Calculated properties

The reaction O-H* + MoO2Cl2 → O-MoO2Cl* + HCl at a full inhibitor layer of acetic acid (bound by AcOH + OH* → C2H3O2* + H2O; 3.9 per nm²), less one molecule per cell, on amorphous Ta2O5 with 4.7 OH per nm² (1.27 nm² cell, gas at 10 Pa) was studied in transition-state theory on optB88-vdW//r²SCAN+rVV10 (remark: not checked against measurements; from a constrained structure, not a true saddle; one patch of a glass that a learned potential made; other bonds change too; the slab has a lower form; with estimated vibrations), where its lg(r_net / s⁻¹) per site, competing pathways excluded, T = 250 °C equals 0.4, its lg(r_net / s⁻¹) per site, competing pathways excluded, T = 400 °C equals 1.6 and its lg(r_net / s⁻¹) per site, competing pathways excluded, T = 550 °C equals 1.0.
Within rev-vdW-DF2, the reaction Hdmap* → dmap* + H* on Ni-terminated δ-Ni2Si(100) (axes b < a < c) (Hdmap: 1-dimethylamino-2-propanol, dmap: 1-dimethylamino-2-propoxide) (remark: not checked against measurements) is found to have a reaction energy with each species adsorbed separately of -0.39 eV.
The zirconium–hydrogen complex (Zr_Hf–Hᵢ) in baddeleyite-type hafnium oxide (charge -1, atom: Zr with 1 H at 1.98 Å and 7 O at 2.07 to 2.35 Å, part of the defect) was studied in r²SCAN ΔSCF (remark: such values missed their lab check, which had only other elements; less sure, as charge may have moved towards the hole), where its Zr 3d BE shift referenced to the zirconium-on-hafnium defect with charge 0 equals -0.61 eV and its core-hole screening contribution to the Zr 3d binding-energy shift with respect to substitutional Zr_Hf with charge 0 equals -0.17 eV.
Within scalar-relativistic r²SCAN, the Li + Au system (two neutral atoms in free space) (lowest electronic state found) is found to have an energy spacing of the two most stable electronic configurations identified at an interatomic distance of 0.125 Å of 0.49 eV, an energy spacing of the two most stable electronic configurations identified at an interatomic distance of 0.15 Å of 0.51 eV, an energy spacing of the two most stable electronic configurations identified at an interatomic distance of 0.2 Å of 0.41 eV, an energy spacing of the two most stable electronic configurations identified at an interatomic distance of 0.25 Å of 0.34 eV, an energy spacing of the two most stable electronic configurations identified at an interatomic distance of 0.3 Å of 0.13 eV and an energy spacing of the two most stable electronic configurations identified at an interatomic distance of 0.35 Å of 0.16 eV.